Mo((CH$_{3}$)$_{3}$CN)2(N(CH$_{3}$)$_{2}$)2/purge/Al(CH$_{3}$)$_{3}$/purge sequence for thermal ALD of Mo on Mo(321), doses: 10 Pa for 2 s then 100 Pa for 10 s, with 5 s purges
functional: a mean-field microkinetic model on r2SCAN+rVV10//rev-vdW-DF2 (worse than guessing on published processes)
remark: this model missed its lab check; every site acts as a step edge in the model; the model has no sink for the precursor's carbon, so any that stays limits growth; saturation is unsure, as dense layers rebuild the surface; no growth of Mo, with solid AlN favoured; that may be false, as this functional puts deposition too far uphill
net Mo growth per cycle (200 °C): 0.00 atoms/nm²